Simulation summary

formula	symmetry	system	theory	work function φ [eV]
Zr2Mn3Ir intermetallic	R-3m, rhombohedral	(20-25) surface	r2SCAN	3.8
TmNiSn intermetallic	Pnma, orthorhombic	(100) surface, spin-paired calculation	r2SCAN+rVV10	2.9
Zr2Cu intermetallic	C2/m, monoclinic	(11-2) surface	r2SCAN	4.0
nickel tantalum sulfide (Ni2Ta9S6)	P-62m, hexagonal	(10-10) surface, spin-paired calculation	r2SCAN	4.2